Calculated properties

r²SCAN+rVV10 gives the neutral point defect V_Bi in RbBiS2 (R-3m) a change in net spin moment caused by a single vacancy of 1 Bohr magnetons. DFT-r2SCAN gives the Ti2Ru(110) surface (I4/mmm) a work function Φ of 4.32 eV.